Relaxed structures from a DFT study of Cu on Ga's site in Ga3AlAs4 (P-43m)

They can include metastable forms and reference structures, such as a clean host or a free molecule. Learned potentials proposed many of the starting structures, and made any amorphous part.

A periodic cell (Al6As24CuGa17, charge -2), relaxed in r2SCAN:
48
Lattice="-5.6712 -5.6712 5.6712 -5.6712 5.6712 5.6712 -5.6712 0 -11.3425" pbc="T T T"
As -7.079 -1.405 -9.921
Ga -8.474 0.015 -8.444
As -9.918 -1.425 -7.066
As -7.017 1.455 -7.143
Al -5.724 0.007 -5.686
Ga -8.472 2.764 -5.71
Ga -8.537 -2.907 -5.635
As -9.923 1.409 -4.253
As -4.259 1.412 -4.264
As -9.991 -4.214 -4.199
As -12.697 -1.465 -4.209
As -7.109 -1.424 -4.247
Cu -11.339 -2.833 -2.838
Ga -5.692 -2.834 -2.833
Ga -8.544 -0.03 -2.789
Ga -2.835 0.012 -2.836
Ga -11.339 2.822 -2.835
As -9.984 -1.465 -1.463
As -7.112 -4.254 -1.419
As -15.573 -1.424 -1.423
As -4.262 -1.41 -1.413
As -12.756 1.409 -1.42
As -7.081 1.425 -1.419
As -9.929 4.267 -1.422
Ga -8.547 -2.788 -0.028
Al -16.958 0.009 0.017
Al -11.308 -0.027 -0.03
Al -5.667 0.019 0.018
Ga -8.511 2.848 -0.009
As -12.762 -1.427 1.394
As -7.089 -1.415 1.423
As -9.934 1.428 1.415
As -4.225 1.417 1.421
As -7.078 4.261 1.415
Ga -11.343 -2.824 2.82
Ga -14.206 0.016 2.772
Ga -8.505 0.019 2.836
Ga -5.647 2.837 2.833
Ga -5.666 -2.825 2.853
As -7.08 -4.26 4.264
As -9.921 -1.413 4.25
As -7.075 1.428 4.257
Ga -8.464 -2.788 5.699
Al -11.344 0.018 5.657
Al -5.701 -0.027 5.702
Ga -8.499 2.848 5.68
As -9.928 1.425 7.091
Ga -8.464 -0.031 8.459

A periodic cell (Al6As24CuGa17), relaxed in r2SCAN:
48
Lattice="-5.6712 -5.6712 5.6712 -5.6712 5.6712 5.6712 -5.6712 0 -11.3425" pbc="T T T"
As -7.071 -1.368 -9.906
Ga -8.482 0.088 -8.503
As -9.876 -1.403 -7.097
As -7.104 1.569 -7.072
As -9.955 4.275 -7.053
Ga -8.433 -2.848 -5.727
Al -5.659 0.081 -5.696
Al -11.345 -5.586 -5.645
Al -11.35 -0.079 -5.644
Ga -8.575 2.835 -5.621
As -9.902 -4.104 -4.26
As -7.059 -1.399 -4.293
As -9.963 1.376 -4.225
Cu -11.341 -2.876 -2.839
Ga -14.145 -0.083 -2.843
Ga -8.542 -0.085 -2.84
Ga -2.827 -0.01 -2.835
Ga -11.34 2.849 -2.834
Ga -5.712 2.827 -2.843
As -12.72 1.372 -1.452
As -7.06 -4.239 -1.401
As -9.924 -1.568 -1.406
As -4.242 -1.423 -1.408
As -7.126 1.384 -1.431
As -9.934 4.303 -1.437
Ga -8.458 -2.839 0.048
Al -11.338 -0.08 -0.026
Al -5.678 -0.001 -0.001
Ga -8.523 2.847 -0.028
As -9.912 -4.242 1.439
As -12.807 -1.403 1.432
As -7.06 -1.414 1.443
As -9.926 1.393 1.38
As -4.275 1.433 1.402
As -7.091 4.242 1.411
Ga -5.626 -2.84 2.838
Ga -8.509 0.006 2.834
Ga -14.193 0.089 2.831
Ga -11.322 2.837 2.819
Ga -5.687 2.833 2.856
As -7.091 -4.236 4.237
As -9.955 -1.417 4.228
As -7.087 1.392 4.29
Ga -8.549 -2.832 5.623
Al -11.331 0 5.675
Ga -8.487 2.849 5.697
As -7.091 -1.564 7.087
As -9.886 1.389 7.101

A periodic cell (Al6As24CuGa17, atomic moments summing to 1.2 μB), relaxed in r2SCAN:
48
Lattice="-5.6712 -5.6712 5.6712 -5.6712 5.6712 5.6712 -5.6712 0 -11.3425" pbc="T T T"
As -7.078 -1.39 -9.917
Ga -8.488 0.03 -8.489
As -9.909 -1.417 -7.087
As -7.096 1.506 -7.097
As -9.927 4.262 -7.063
Ga -8.484 -2.863 -5.695
Al -5.681 0.042 -5.695
Al -11.323 -5.631 -5.648
Al -11.329 -0.035 -5.643
Ga -8.529 2.815 -5.648
As -7.084 -1.41 -4.283
As -9.915 -4.172 -4.24
As -12.723 -1.472 -4.2
As -9.939 1.41 -4.234
Ga -5.674 -2.828 -2.851
Cu -11.337 -2.92 -2.841
Ga -14.162 -0.032 -2.831
Ga -8.522 -0.038 -2.845
Ga -2.83 0.002 -2.836
Ga -11.341 2.846 -2.834
Ga -5.676 2.836 -2.833
As -9.968 -1.47 -1.46
As -4.25 -1.419 -1.419
As -12.743 1.411 -1.437
As -7.105 1.405 -1.426
As -9.93 4.281 -1.426
Ga -8.516 -2.844 -0.018
Al -11.354 -0.031 -0.022
Al -5.673 0.003 -0.003
Ga -8.513 2.844 -0.013
As -9.925 -4.249 1.421
As -12.769 -1.419 1.42
As -7.097 -1.414 1.409
As -9.928 1.407 1.398
As -4.259 1.415 1.419
As -7.084 4.248 1.421
Ga -5.66 -2.831 2.831
Ga -14.188 0.027 2.813
Ga -8.507 0.007 2.836
Ga -5.662 2.838 2.852
As -12.75 1.418 4.249
As -7.079 -4.246 4.253
As -9.917 -1.415 4.264
As -7.08 1.403 4.276
Ga -8.493 -2.843 5.686
Al -11.339 0.004 5.675
Ga -8.495 2.845 5.682
As -9.907 1.41 7.095

A periodic cell (Al6As24CuGa17, charge +2), relaxed in r2SCAN:
48
Lattice="-5.6712 -5.6712 5.6712 -5.6712 5.6712 5.6712 -5.6712 0 -11.3425" pbc="T T T"
As -7.083 -1.377 -9.923
As -7.137 1.566 -7.07
As -9.952 4.27 -7.06
Ga -8.454 -2.844 -5.758
Al -11.328 -0.064 -5.655
Al -5.668 0.055 -5.701
Ga -8.584 2.843 -5.612
As -9.897 -4.108 -4.278
As -7.089 -1.41 -4.309
As -12.751 -1.523 -4.228
As -9.97 1.397 -4.232
As -4.264 1.419 -4.239
Ga -8.538 -0.069 -2.876
Cu -11.34 -2.978 -2.84
Ga -14.17 -0.061 -2.826
Ga -2.845 -0.034 -2.848
Ga -11.351 2.848 -2.843
Ga -5.709 2.814 -2.836
As -12.736 1.395 -1.462
As -9.966 -1.521 -1.45
As -4.263 -1.432 -1.424
As -7.139 1.384 -1.44
As -9.946 4.292 -1.436
Ga -8.495 -2.893 0.014
Al -11.382 -0.062 -0.03
Al -5.69 -0.016 -0.016
Ga -8.526 2.827 -0.023
As -12.802 -1.407 1.432
As -7.101 -1.42 1.408
As -9.935 1.387 1.378
As -4.29 1.418 1.405
As -7.093 4.234 1.411
Ga -5.655 -2.849 2.815
Ga -14.203 0.046 2.839
Ga -8.525 -0.017 2.826
Ga -2.819 0.053 2.813
Ga -11.343 2.831 2.798
Ga -5.688 2.824 2.856
As -7.097 -4.248 4.222
As -9.943 -1.424 4.248
As -4.233 -1.405 4.228
As -12.742 1.423 4.245
As -7.099 1.382 4.278
Ga -8.537 -2.89 5.64
Al -5.692 -5.615 5.677
Al -11.347 -0.013 5.673
Ga -8.504 2.831 5.675
As -9.901 1.394 7.089

A periodic cell (Al6As24CuGa17, charge +4), relaxed in r2SCAN:
48
Lattice="-5.6712 -5.6712 5.6712 -5.6712 5.6712 5.6712 -5.6712 0 -11.3425" pbc="T T T"
As -7.096 1.496 -7.116
As -9.949 4.275 -7.056
Ga -8.473 -2.797 -5.698
Al -11.319 -0.031 -5.668
Al -5.614 0.049 -5.687
Ga -8.534 2.873 -5.646
As -7.064 -1.398 -4.278
As -9.929 -4.16 -4.209
As -12.763 -1.508 -4.219
As -9.941 1.402 -4.244
Ga -8.487 -0.011 -2.871
Cu -11.346 -2.818 -2.83
Ga -14.191 -0.017 -2.801
Ga -2.832 -0.029 -2.841
Ga -5.682 2.821 -2.819
Ga -11.34 2.853 -2.833
As -9.922 -1.504 -1.448
As -4.243 -1.412 -1.421
As -12.745 1.404 -1.425
As -7.107 1.411 -1.416
As -9.915 4.269 -1.417
Ga -8.465 -2.879 0.033
Al -11.365 -0.029 -0.003
Al -5.674 -0.019 -0.015
Ga -8.494 2.825 0.01
As -9.913 -4.228 1.443
As -12.773 -1.411 1.438
As -7.074 -1.406 1.417
As -1.426 -1.407 1.418
As -9.899 1.394 1.401
As -4.284 1.435 1.417
As -7.084 4.256 1.425
Ga -5.649 -2.855 2.811
Ga -8.504 -0.034 2.831
Ga -2.829 0.03 2.791
Ga -11.317 2.821 2.81
Ga -14.177 0.032 2.881
Ga -5.694 2.824 2.86
As -7.094 -4.225 4.232
As -9.933 -1.406 4.249
As -4.243 -1.415 4.241
As -12.724 1.437 4.258
As -7.097 1.389 4.267
Ga -8.548 -2.878 5.634
Al -5.727 -5.62 5.69
Al -11.335 -0.019 5.684
Ga -8.507 2.815 5.651
As -9.899 1.408 7.08

A periodic cell (Al6As24CuGa17, charge -1, atomic moments summing to 0.6 μB), relaxed in r2SCAN:
48
Lattice="-5.6712 -5.6712 5.6712 -5.6712 5.6712 5.6712 -5.6712 0 -11.3425" pbc="T T T"
As -7.074 -1.393 -9.913
Ga -8.475 0.048 -8.479
As -9.894 -1.412 -7.079
As -7.066 1.509 -7.097
As -9.931 4.255 -7.064
Ga -8.487 -2.883 -5.681
Al -5.689 0.045 -5.686
Ga -8.527 2.796 -5.654
Al -11.315 -5.626 -5.645
Al -11.365 -0.058 -5.639
As -7.082 -1.418 -4.275
As -9.941 -4.168 -4.226
As -12.741 -1.52 -4.234
As -9.946 1.384 -4.231
As -4.249 1.42 -4.242
Ga -14.147 -0.066 -2.859
Cu -11.344 -2.851 -2.838
Ga -5.675 -2.832 -2.837
Ga -8.545 -0.076 -2.816
Ga -2.831 0.001 -2.828
Ga -11.341 2.831 -2.829
Ga -5.699 2.83 -2.842
As -7.086 -4.251 -1.406
As -9.954 -1.524 -1.42
As -4.251 -1.419 -1.406
As -12.741 1.384 -1.435
As -7.112 1.393 -1.424
As -9.934 4.279 -1.421
Ga -8.496 -2.818 0.019
Al -11.328 -0.056 -0.022
Al -5.676 0.004 0.011
Ga -8.519 2.841 -0.014
As -12.787 -1.418 1.421
As -7.075 -1.416 1.442
As -9.936 1.41 1.403
As -4.255 1.422 1.415
As -7.089 4.248 1.418
Ga -14.201 0.044 2.811
Ga -8.511 0.012 2.84
Ga -5.667 2.836 2.849
Ga -5.644 -2.832 2.851
As -9.944 -1.419 4.24
As -7.084 -4.248 4.256
As -7.081 1.408 4.275
Ga -8.516 -2.816 5.659
Al -11.339 0.004 5.672
Ga -8.494 2.843 5.692
As -9.908 1.403 7.103

A periodic cell (Al6As24CuGa17, charge +1, atomic moments summing to 0.6 μB), relaxed in r2SCAN:
48
Lattice="-5.6712 -5.6712 5.6712 -5.6712 5.6712 5.6712 -5.6712 0 -11.3425" pbc="T T T"
As -7.064 -1.37 -9.903
Ga -8.478 0.072 -8.51
As -9.883 -1.4 -7.096
As -7.115 1.566 -7.059
Ga -8.43 -2.833 -5.732
Al -5.647 0.076 -5.688
Al -11.343 -5.596 -5.642
Al -11.321 -0.055 -5.643
Ga -8.563 2.85 -5.604
As -9.882 -4.103 -4.262
As -7.061 -1.394 -4.29
As -12.74 -1.524 -4.226
As -9.951 1.397 -4.219
Ga -8.523 -0.059 -2.852
Cu -11.337 -2.934 -2.838
Ga -14.15 -0.057 -2.822
Ga -2.818 -0.01 -2.831
Ga -5.693 2.832 -2.828
Ga -11.333 2.855 -2.828
As -9.939 -1.527 -1.428
As -15.609 -1.391 -1.374
As -4.238 -1.419 -1.41
As -12.719 1.394 -1.446
As -7.117 1.394 -1.425
As -9.928 4.303 -1.428
Ga -8.47 -2.864 0.028
Al -11.352 -0.055 -0.018
Al -5.672 -0.002 -0.002
Ga -8.512 2.847 -0.017
As -9.91 -4.239 1.445
As -12.788 -1.395 1.443
As -7.075 -1.413 1.427
As -9.917 1.399 1.389
As -4.274 1.429 1.416
As -7.08 4.245 1.419
Ga -5.631 -2.837 2.832
Ga -8.5 0.005 2.838
Ga -14.186 0.074 2.846
Ga -11.321 2.843 2.82
Ga -5.674 2.841 2.866
As -7.078 -4.233 4.244
As -9.927 -1.413 4.251
As -12.723 1.43 4.266
As -7.079 1.396 4.292
Ga -8.528 -2.858 5.649
Al -11.324 -0.001 5.684
Ga -8.483 2.85 5.693
As -9.881 1.4 7.102

A periodic cell (Al6As24CuGa17, charge +3, atomic moments summing to 0.6 μB), relaxed in r2SCAN:
48
Lattice="-5.6712 -5.6712 5.6712 -5.6712 5.6712 5.6712 -5.6712 0 -11.3425" pbc="T T T"
As -7.123 1.521 -7.103
Ga -8.468 -2.828 -5.732
Al -11.331 -0.052 -5.666
Al -5.645 0.047 -5.699
Ga -8.568 2.851 -5.636
As -7.086 -1.406 -4.298
As -9.921 -4.147 -4.242
As -12.765 -1.517 -4.227
As -9.963 1.393 -4.242
Ga -8.516 -0.041 -2.876
Ga -2.844 -0.035 -2.851
Cu -11.349 -2.886 -2.841
Ga -14.187 -0.044 -2.818
Ga -11.353 2.846 -2.843
Ga -5.703 2.815 -2.835
As -9.945 -1.512 -1.447
As -4.257 -1.427 -1.429
As -12.747 1.394 -1.447
As -7.126 1.394 -1.431
As -9.939 4.278 -1.433
Ga -8.482 -2.888 0.021
Al -11.378 -0.049 -0.021
Al -5.686 -0.022 -0.02
Ga -8.52 2.821 -0.015
As -9.931 -4.242 1.432
As -12.794 -1.414 1.425
As -7.091 -1.416 1.41
As -1.426 -1.397 1.415
As -9.926 1.389 1.385
As -4.294 1.424 1.406
As -7.097 4.238 1.411
Ga -5.656 -2.858 2.809
Ga -8.524 -0.03 2.822
Ga -2.835 0.032 2.794
Ga -11.337 2.824 2.799
Ga -14.19 0.03 2.859
Ga -5.698 2.82 2.854
As -7.101 -4.241 4.223
As -9.946 -1.42 4.245
As -4.244 -1.416 4.234
As -12.738 1.427 4.249
As -7.106 1.38 4.266
As -4.286 4.269 4.28
Ga -8.548 -2.887 5.631
Al -5.717 -5.626 5.68
Al -11.348 -0.021 5.675
Ga -8.512 2.818 5.657
As -9.905 1.396 7.08

A periodic cell (Al6As24CuGa17, charge +1, atomic moments summing to 1.8 μB), relaxed in r2SCAN with forces of up to 0.22 eV/Å left:
48
Lattice="-5.6712 -5.6712 5.6712 -5.6712 5.6712 5.6712 -5.6712 0 -11.3425" pbc="T T T"
Ga -8.483 0.004 -8.519
As -9.904 -1.424 -7.079
As -7.053 1.444 -7.12
Al -11.337 -5.655 -5.653
Ga -8.483 -2.837 -5.668
Al -11.307 -0.014 -5.654
Al -5.628 0.018 -5.674
Ga -8.48 2.839 -5.665
As -7.059 -1.417 -4.266
As -9.926 -4.214 -4.21
As -12.711 -1.463 -4.213
As -9.9 1.412 -4.247
As -12.736 4.251 -4.248
Cu -11.35 -2.87 -2.836
Ga -14.151 -0.012 -2.82
Ga -8.485 -0.021 -2.849
Ga -2.803 -0.014 -2.83
Ga -11.314 2.84 -2.831
Ga -5.653 2.821 -2.823
As -9.931 -1.464 -1.445
As -15.575 -1.413 -1.396
As -4.23 -1.421 -1.418
As -12.737 1.414 -1.417
As -7.076 1.399 -1.41
As -9.899 4.255 -1.406
Ga -8.483 -2.853 0.002
Al -11.344 -0.02 -0.004
Al -5.651 -0.014 0.003
Ga -8.475 2.827 0.005
As -9.894 -4.255 1.435
As -12.749 -1.418 1.439
As -7.075 -1.415 1.42
As -9.895 1.396 1.403
As -4.242 1.422 1.415
As -7.058 4.246 1.425
Ga -5.644 -2.843 2.827
Ga -8.485 -0.005 2.843
Ga -11.31 2.823 2.823
Ga -5.65 2.827 2.849
Ga -14.167 0.015 2.862
As -7.064 -4.248 4.252
As -9.903 -1.418 4.262
As -12.723 1.42 4.259
As -7.068 1.405 4.274
Ga -8.481 -2.845 5.675
Al -11.318 -0.007 5.681
Ga -8.488 2.833 5.674
As -9.892 1.407 7.091

A periodic cell (Al12As48CuGa35, atomic moments summing to 1.3 μB), relaxed in r2SCAN with forces of up to 0.14 eV/Å left:
96
Lattice="5.6712 11.3425 5.6712 5.6712 5.6712 -11.3425 -5.6712 11.3425 -5.6712" pbc="T T T"
As 1.384 18.483 -15.532
Ga 2.83 11.359 -14.179
Ga 0.002 14.195 -14.175
As 1.42 15.616 -12.761
As 4.259 18.433 -12.751
As 4.245 24.097 -12.759
Al -0.012 17.039 -11.355
Al 5.681 5.712 -11.311
Ga 2.844 8.564 -11.333
Al 5.626 11.325 -11.321
Al -0.003 11.357 -11.347
Ga 2.832 14.19 -11.348
Ga 2.829 19.875 -11.35
Al 5.668 22.69 -11.337
As 4.284 9.878 -9.886
As 7.073 12.749 -9.924
As 1.409 12.774 -9.928
As -1.423 15.61 -9.922
As 4.254 15.606 -9.923
As 1.419 18.436 -9.928
As 7.087 18.441 -9.924
As 4.258 21.273 -9.919
Ga 2.852 11.333 -8.552
Ga 2.862 5.715 -8.496
Ga -0.001 8.513 -8.51
Cu 5.65 8.517 -8.523
Ga 8.471 11.314 -8.491
Ga -2.837 11.354 -8.505
Ga -0.009 14.187 -8.507
Ga 5.671 14.179 -8.504
Ga 2.836 17.025 -8.504
Ga 8.51 17.03 -8.498
Ga 0.002 19.85 -8.508
Ga 5.674 19.862 -8.502
Ga 2.839 22.695 -8.51
As 4.311 7.134 -7.113
As 7.059 9.845 -7.12
As 1.428 9.933 -7.105
As 4.256 12.75 -7.098
As -1.424 12.764 -7.075
As 1.415 15.602 -7.09
As 7.089 15.609 -7.088
As 4.26 18.439 -7.083
As 9.925 18.449 -7.072
As 1.418 21.278 -7.092
As 7.081 21.287 -7.095
As 4.25 24.121 -7.086
Ga 2.831 2.849 -5.669
Al -0.001 5.674 -5.67
Ga -2.832 8.522 -5.67
Ga 2.854 8.507 -5.695
Al 0.007 11.344 -5.677
Al 5.68 11.307 -5.707
Ga 2.837 14.175 -5.679
Ga 8.506 14.183 -5.67
Al -0.003 17.014 -5.665
Al 5.678 17.025 -5.665
Ga 2.835 19.856 -5.67
Ga -2.861 14.178 -5.646
As 1.421 7.091 -4.263
As -1.412 9.938 -4.255
As 4.255 9.928 -4.256
As 1.415 12.765 -4.257
As 7.082 12.751 -4.272
As 4.254 15.602 -4.26
As 9.923 15.61 -4.254
As 1.413 18.438 -4.254
As 7.097 18.451 -4.26
As 4.251 21.282 -4.258
As -1.422 15.601 -4.247
Ga -2.847 11.376 -2.853
Ga 0 2.842 -2.829
Ga 2.831 5.679 -2.829
Ga 0.002 8.516 -2.84
Ga 2.838 11.348 -2.837
Ga -0.001 14.183 -2.828
Ga 5.671 14.178 -2.843
Ga 2.837 17.02 -2.833
Ga -0.004 19.856 -2.827
As 1.404 4.264 -1.404
As -1.412 7.097 -1.418
As 4.255 7.091 -1.41
As 1.42 9.927 -1.415
As 4.257 12.763 -1.415
As 1.418 15.609 -1.415
As 7.092 15.612 -1.429
As 4.257 18.436 -1.416
As 1.411 21.288 -1.408
Ga 2.831 8.501 0.011
Al 0.005 11.347 0.002
Al 5.671 11.341 0.001
Ga 2.838 14.186 0.003
As 4.248 9.932 1.424
As 7.081 12.766 1.414
As 4.251 15.607 1.422
As 1.413 18.45 1.41

A periodic cell (Al12As48CuGa35, charge -1, atomic moments summing to 0.7 μB), relaxed in r2SCAN:
96
Lattice="5.6712 11.3425 5.6712 5.6712 5.6712 -11.3425 -5.6712 11.3425 -5.6712" pbc="T T T"
As 1.339 18.428 -15.541
Ga 2.831 11.346 -14.176
Ga -0.001 14.187 -14.18
As 1.422 15.599 -12.766
As 4.234 18.423 -12.759
Ga 2.829 14.173 -11.352
Al -0.014 17.02 -11.364
Al 5.659 17.006 -11.351
Ga 2.808 19.888 -11.367
Ga 2.867 8.549 -11.317
Al 5.625 11.311 -11.311
Al 5.667 22.68 -11.336
As 4.296 9.866 -9.871
As 7.08 12.736 -9.925
As 1.409 12.761 -9.927
As -1.425 15.596 -9.924
As 4.251 15.587 -9.926
As 1.419 18.422 -9.939
As 7.079 18.423 -9.932
As 4.254 21.26 -9.924
Ga 2.868 11.322 -8.557
Ga 2.864 5.691 -8.489
Cu 5.68 8.511 -8.514
Ga -2.832 11.339 -8.507
Ga 8.464 11.307 -8.459
Ga -0.015 14.167 -8.509
Ga 5.67 14.156 -8.506
Ga 2.831 17.007 -8.508
Ga 8.509 17.013 -8.502
Ga 0.001 19.833 -8.515
Ga 5.672 19.851 -8.505
Ga 2.841 22.688 -8.513
As 4.323 7.103 -7.147
As 1.437 9.922 -7.109
As 7.029 9.867 -7.119
As 4.258 12.739 -7.088
As -1.431 12.756 -7.068
As 1.413 15.582 -7.092
As 7.089 15.586 -7.091
As 4.261 18.419 -7.087
As 9.923 18.423 -7.074
As 1.418 21.264 -7.096
As 7.088 21.262 -7.093
As 4.255 24.106 -7.087
Al 0.007 5.669 -5.666
Ga 2.888 8.487 -5.718
Al -5.644 11.341 -5.661
Al 0.009 11.323 -5.684
Al 5.718 11.319 -5.693
Ga 2.841 14.156 -5.677
Ga 8.515 14.17 -5.665
Al -0.017 16.977 -5.663
Al 5.682 17.004 -5.666
Ga 2.833 19.837 -5.674
Al 5.676 22.684 -5.679
Ga -2.89 14.138 -5.624
As 1.438 7.091 -4.268
As -1.41 9.92 -4.264
As 4.267 9.924 -4.266
As 1.413 12.748 -4.257
As 7.082 12.762 -4.254
As 4.256 15.588 -4.256
As 9.922 15.601 -4.261
As 1.406 18.41 -4.268
As 7.101 18.429 -4.265
As 4.254 21.267 -4.264
As -1.446 15.58 -4.236
Ga -2.859 11.354 -2.877
Ga 2.825 5.658 -2.828
Ga 0.004 8.5 -2.848
Ga 2.842 11.325 -2.84
Ga -0.01 14.161 -2.828
Ga 5.678 14.171 -2.831
Ga 2.837 17.004 -2.837
Ga 0.001 19.828 -2.834
Ga 5.681 19.841 -2.844
As 1.398 4.246 -1.4
As -1.406 7.083 -1.419
As 4.255 7.072 -1.412
As 1.415 9.915 -1.417
As 4.253 12.75 -1.415
As 1.413 15.595 -1.418
As 7.085 15.603 -1.42
As -1.419 18.419 -1.418
As 4.262 18.422 -1.421
As 1.416 21.26 -1.432
Ga 2.829 8.485 0.007
Al 5.669 11.325 -0.001
Ga 2.835 14.171 0.002
Ga 8.501 14.177 -0.002
Ga 2.84 19.846 -0.006
As 4.25 9.913 1.421
As 7.079 12.752 1.412
As 4.252 15.598 1.418
As 1.414 18.434 1.41
Ga 5.665 14.166 2.844

A periodic cell (Al12As48CuGa35, charge +1, atomic moments summing to 1.9 μB), relaxed in r2SCAN:
96
Lattice="5.6712 11.3425 5.6712 5.6712 5.6712 -11.3425 -5.6712 11.3425 -5.6712" pbc="T T T"
As 1.384 18.483 -15.571
Ga 2.834 11.347 -14.175
Ga 0 14.185 -14.176
Ga 2.814 17.047 -14.188
As 1.415 15.607 -12.759
As 4.253 18.439 -12.758
As 4.249 24.102 -12.756
As 4.258 12.746 -12.741
Al -0.015 17.038 -11.36
Ga 2.817 19.871 -11.36
Al 5.68 5.695 -11.325
Ga 2.853 8.519 -11.324
Al 0.002 11.347 -11.342
Al 5.673 11.318 -11.317
Ga 2.836 14.183 -11.34
Al 5.667 17.017 -11.339
Al 5.668 22.686 -11.343
As 4.302 9.867 -9.87
As 1.424 12.753 -9.92
As 7.087 12.759 -9.923
As -1.424 15.602 -9.927
As 4.254 15.6 -9.92
As 1.412 18.439 -9.934
As 7.085 18.437 -9.925
As 4.251 21.275 -9.924
As 7.085 24.108 -9.926
Ga 2.847 5.697 -8.495
Cu 5.681 8.489 -8.494
Ga -2.835 11.348 -8.506
Ga 2.86 11.327 -8.508
Ga 8.489 11.329 -8.501
Ga -0.002 14.182 -8.507
Ga 5.673 14.178 -8.502
Ga 2.833 17.022 -8.51
Ga 8.503 17.02 -8.504
Ga 5.669 19.855 -8.504
Ga 2.836 22.693 -8.508
As 4.277 7.137 -7.12
As 1.418 9.925 -7.093
As 7.051 9.885 -7.135
As -1.416 12.754 -7.082
As 4.262 12.756 -7.082
As 1.417 15.601 -7.092
As 7.089 15.602 -7.084
As 4.254 18.435 -7.086
As 9.928 18.436 -7.082
As 1.418 21.273 -7.093
As 7.092 21.272 -7.083
As 4.254 24.11 -7.083
Ga 2.83 2.838 -5.667
Ga -2.834 8.512 -5.672
Ga 2.843 8.503 -5.68
Al 0.001 11.339 -5.665
Al 5.68 11.318 -5.689
Ga -2.842 14.174 -5.659
Ga 2.831 14.178 -5.673
Ga 8.507 14.182 -5.666
Al -0.002 17.014 -5.669
Al 5.668 17.016 -5.672
Ga 2.833 19.854 -5.672
As 1.411 7.085 -4.255
As 4.251 9.925 -4.256
As 1.415 12.76 -4.254
As 7.085 12.756 -4.264
As -1.42 15.6 -4.251
As 4.252 15.6 -4.254
As 1.413 18.435 -4.255
As 7.086 18.436 -4.255
As 4.25 21.274 -4.257
As -1.426 9.927 -4.246
As 9.926 15.61 -4.247
Ga 0.002 2.837 -2.832
Ga 2.838 5.677 -2.832
Ga 0.003 8.511 -2.828
Ga 5.671 8.509 -2.837
Ga 2.838 11.346 -2.835
Ga 0.001 14.183 -2.833
Ga 5.668 14.176 -2.84
Ga 2.832 17.018 -2.835
Ga -0.002 19.854 -2.832
Ga 5.666 19.852 -2.838
As 1.419 4.253 -1.412
As 4.255 7.09 -1.412
As 1.417 9.93 -1.411
As 4.257 12.759 -1.412
As 1.42 15.603 -1.414
As 7.088 15.601 -1.42
As 4.255 18.43 -1.415
As 1.415 21.276 -1.411
Ga 2.838 8.508 0.005
Al 5.673 11.338 0
Ga 2.836 14.179 0.001
Al 5.667 17.01 0.003
As 4.251 9.931 1.424
As 7.081 12.758 1.417
As 4.25 15.599 1.423

A periodic cell (Al12As48CuGa35, charge -2), relaxed in r2SCAN:
96
Lattice="5.6712 11.3425 5.6712 5.6712 5.6712 -11.3425 -5.6712 11.3425 -5.6712" pbc="T T T"
As 1.358 18.469 -15.547
Ga 0.002 14.189 -14.176
Ga 2.801 22.641 -14.123
As 4.25 12.753 -12.757
As 1.414 15.615 -12.764
As 4.232 18.421 -12.76
Ga 2.815 14.176 -11.358
Al -0.05 17.03 -11.37
Al 5.656 17.009 -11.354
Ga 2.794 19.892 -11.38
Ga 2.875 8.548 -11.305
Al 5.62 11.303 -11.315
Al 5.669 22.684 -11.339
As 4.317 9.862 -9.875
As 7.082 12.725 -9.921
As 1.413 12.755 -9.928
As -1.419 15.588 -9.922
As 4.251 15.585 -9.931
As 1.41 18.424 -9.946
As 7.081 18.416 -9.925
As 4.255 21.256 -9.93
Ga 2.87 11.297 -8.569
Ga 2.869 5.698 -8.453
Ga 0.026 8.496 -8.506
Cu 5.674 8.494 -8.503
Ga -2.82 11.323 -8.501
Ga -0.007 14.163 -8.516
Ga 5.669 14.153 -8.509
Ga 2.823 17.011 -8.523
Ga 8.512 17.008 -8.496
Ga 5.669 19.851 -8.506
Ga 2.841 22.683 -8.514
Ga 8.499 22.68 -8.502
As 4.314 7.126 -7.138
As 1.445 9.913 -7.091
As 7.026 9.869 -7.137
As -1.407 12.749 -7.088
As 4.253 12.729 -7.095
As 1.412 15.587 -7.092
As 7.087 15.582 -7.086
As 4.252 18.418 -7.091
As 9.925 18.417 -7.07
As 1.412 21.259 -7.097
As 7.086 21.253 -7.086
As 4.251 24.102 -7.086
Ga 2.869 8.435 -5.706
Ga -2.822 8.502 -5.676
Al 0.01 11.314 -5.69
Al 5.716 11.31 -5.701
Ga 2.84 14.157 -5.687
Ga 8.524 14.177 -5.656
Al -0.017 16.988 -5.67
Al 5.684 17.013 -5.666
Ga 2.833 19.84 -5.675
Al 5.676 22.683 -5.679
Al -5.624 11.361 -5.643
Ga -2.869 14.108 -5.637
As -1.405 9.916 -4.255
As 4.257 9.913 -4.281
As 1.413 12.744 -4.261
As 7.082 12.758 -4.251
As -1.439 15.585 -4.254
As 4.255 15.587 -4.262
As 9.93 15.611 -4.25
As 1.413 18.409 -4.262
As 7.107 18.42 -4.256
As 4.266 21.253 -4.263
As 1.411 7.076 -4.249
Ga 5.662 8.492 -2.853
Ga 2.839 11.311 -2.851
Ga -2.867 11.366 -2.895
Ga 0.002 2.819 -2.814
Ga 2.814 5.643 -2.83
Ga -0.007 8.486 -2.838
Ga -0.022 14.159 -2.842
Ga 5.669 14.17 -2.829
Ga 2.837 16.997 -2.833
Ga 0.01 19.836 -2.831
As 1.412 4.238 -1.39
As 4.245 7.074 -1.419
As 1.412 9.912 -1.416
As 4.247 12.737 -1.419
As 1.406 15.582 -1.417
As 7.08 15.589 -1.418
As -1.413 18.427 -1.42
As 4.264 18.414 -1.419
As 1.417 21.258 -1.418
Ga 2.82 8.48 0.012
Al 5.671 11.327 0.002
Ga 2.832 14.163 0.002
Ga 8.496 14.174 0.007
Al 5.672 16.994 0.012
As 4.253 9.91 1.417
As 7.088 12.739 1.425
As 4.249 15.58 1.426
As 1.419 18.431 1.414
